Q: What does r2SCAN+rVV10 give for AgBiSn2Se4 [P2/m]?
A: The modulus of rigidity is 23.9 GPa, the Young's modulus is 63.4 GPa, the Poisson's coefficient ν is 0.33, the ρ is 7.06 g/cm3, the incompressibility K is 60.6 GPa and the Ranganathan–Ostoja-Starzewski anisotropy index is 1.7.

Q: What does DFT (r2SCAN) give for ZrSiSb [P4/nmm]?
A: The modulus of rigidity is 88.1 GPa, the Young's modulus is 209 GPa, the Poisson's coefficient ν is 0.19, the ρ is 6.55 g/cm3, the incompressibility K is 112 GPa and the Ranganathan–Ostoja-Starzewski anisotropy index is 0.15.

Q: What does DFT (r2SCAN) give for ZrCu2Cd [Fm-3m]?
A: The modulus of rigidity is 57.9 GPa, the Young's modulus is 151 GPa, the Poisson's coefficient ν is 0.30, the ρ is 8.58 g/cm3, the incompressibility K is 127 GPa and the Ranganathan–Ostoja-Starzewski anisotropy index is 0.93.

Task: estimate the r2SCAN+rVV10 result for RbSrCl3 [Pnma].
Answer: modulus of rigidity 8.6 GPa, Young's modulus 22.9 GPa, Poisson's coefficient ν 0.33, ρ 2.85 g/cm3, incompressibility K 21.9 GPa and Ranganathan–Ostoja-Starzewski anisotropy index 0.92

Q: What does DFT (r2SCAN) give for AgSn2 [I4/mcm]?
A: The modulus of rigidity is 10.8 GPa, the Young's modulus is 30.7 GPa, the Poisson's coefficient ν is 0.42, the ρ is 8.06 g/cm3, the incompressibility K is 64.3 GPa and the Ranganathan–Ostoja-Starzewski anisotropy index is 1.1.

Task: estimate the DFT (r2SCAN) result for Zr3BS2 [C2/m].
Answer: modulus of rigidity 81.5 GPa, Young's modulus 203 GPa, Poisson's coefficient ν 0.24, ρ 5.62 g/cm3, incompressibility K 132 GPa and Ranganathan–Ostoja-Starzewski anisotropy index 0.60

Task: estimate the DFT (r2SCAN) result for Ca2Pt2InGe3 [Cm].
Answer: modulus of rigidity 33.7 GPa, Young's modulus 86.8 GPa, Poisson's coefficient ν 0.29, ρ 8.35 g/cm3, incompressibility K 58.1 GPa and Ranganathan–Ostoja-Starzewski anisotropy index 1.7

Q: What does DFT (r2SCAN) give for La5CuAg4 [P4/mmm]?
A: The modulus of rigidity is 18.6 GPa, the Young's modulus is 50.0 GPa, the Poisson's coefficient ν is 0.35, the ρ is 7.30 g/cm3, the incompressibility K is 54.5 GPa and the Ranganathan–Ostoja-Starzewski anisotropy index is 0.23.

Q: What does DFT (r2SCAN) give for IrAuZn2 [Cmmm]?
A: The modulus of rigidity is 61.6 GPa, the Young's modulus is 166 GPa, the Poisson's coefficient ν is 0.35, the ρ is 14.9 g/cm3, the incompressibility K is 183 GPa and the Ranganathan–Ostoja-Starzewski anisotropy index is 1.8.

Q: What does DFT (r2SCAN) give for Sc2PdAl [P4/mmm]?
A: The modulus of rigidity is 44.8 GPa, the Young's modulus is 117 GPa, the Poisson's coefficient ν is 0.30, the ρ is 4.99 g/cm3, the incompressibility K is 97.3 GPa and the Ranganathan–Ostoja-Starzewski anisotropy index is 1.0.

Q: What does r2SCAN+rVV10 give for GaGeBr [Cmcm]?
A: The modulus of rigidity is 19.1 GPa, the Young's modulus is 46.4 GPa, the Poisson's coefficient ν is 0.21, the ρ is 4.64 g/cm3, the incompressibility K is 23.1 GPa and the Ranganathan–Ostoja-Starzewski anisotropy index is 1.8.

Task: estimate the DFT (r2SCAN) result for Pd4Ag4Au [I4/mmm].
Answer: modulus of rigidity 44.3 GPa, Young's modulus 120 GPa, Poisson's coefficient ν 0.36, ρ 12 g/cm3, incompressibility K 142 GPa and Ranganathan–Ostoja-Starzewski anisotropy index 1.1